Simulation summary

| Formula | System | Functional | Remark | Result |
|---|---|---|---|---|
| H-saturated Si(100)-2×1 (two H per dimer, one on each Si) | band of the rock of CH3 bonded to C (mixed with the rock of CH2 bonded to two C; rock of CH2 bonded to C and Si; the lower in wavenumber of 2 such; one mode per cell) at the reacting site after the step Si-H* + Si(nPr)(OMe)3 → Si-Si(nPr)(OMe)2* + MeOH, 1.2 nm² supercell | rev-vdW-DF2 | not checked against measurements; the product may have lower forms | infrared band strength per cell for out-of-plane polarisation 17 km/mol |
| amorphous SiO₂ with 4.1 OH/nm² | band of the Si-O stretch of O bonded to Hf and Si (mixed with the antisymmetric Hf-O stretch of O bonded to Hf and Si; the 2nd highest in wavenumber of 3 such; one mode per cell) at the reacting site after the step O-H* + (O)2HfCl2* → (O)3HfCl* + HCl (earlier: HfCl4 binds at O-H and loses Cl as HCl, then the grafted group loses Cl as HCl to another O-H), 1.5 nm² supercell | DFT-PBEsol | not checked against measurements; one small patch, and a learned potential made the glass; the product may have lower forms; rough, from few k-points | infrared band strength per cell, summed over the two in-plane axes 1700 km/mol |
| β-Si3N4(0001) with 6.0 NH2 and 6.0 NH per nm² | band of the rock of NH2 bonded to Si (9 modes per cell), 1.5 nm² cell | DFT-PBEsol | not checked against measurements | infrared band strength per cell for out-of-plane polarisation 0.0 km/mol |